First-principles data

## encounter complex for gas-phase conversion of ScBr₃ and AlH(CH₃)₂ into ScHBr₂ and Al(CH₃)₂Br by ligand exchange, singlet spin state
ωB97X-D3(BJ) results
scandium–bromine distance for the bond that the reaction cleaves: 2.53 Å
MBO(Sc–Br) for the bond broken during the reaction: 0.73
aluminum–hydrogen distance for the bond that the reaction cleaves: 1.58 Å
MBO(Al–H) for the bond broken during the reaction: 0.97
Sc-H internuclear distance for the bond formed in going from reactants to products: 4.14 Å
Mayer bond order of the Sc–H bond formed in the reaction: 0.00

## the reactant complex of the gas-phase ligand exchange ScBr3 + Al(CH3)3 → Sc(CH3)Br2 + Al(CH3)2Br, singlet
ωB97X-D3(BJ) results
scandium–bromine distance for the bond that the reaction cleaves: 2.43 Å
MBO(Sc–Br) for the bond broken during the reaction: 1.07
aluminum–carbon distance for the bond that the reaction cleaves: 1.99 Å
MBO(Al–C) for the bond broken during the reaction: 0.90
Sc-C internuclear distance for the bond formed in going from reactants to products: 2.42 Å
Mayer bond order of the Sc–C bond formed in the reaction: 0.49

## the gas-phase protolysis ScBr3 + CH3OH → Sc(CH3O)Br2 + HBr
ωB97X-D3(BJ) results
length of the reacting Sc–Br bond in the first reactant: 2.41 Å
Mayer's bond order for the reacting scandium-bromine bond in the first-listed reactant: 1.12
Sc Hirshfeld charge (first reactant): 0.59 e
length of the reacting H–O bond in the second reactant: 0.96 Å
Mayer bond order in reactant 2 of the H–O bond involved in the reaction: 0.98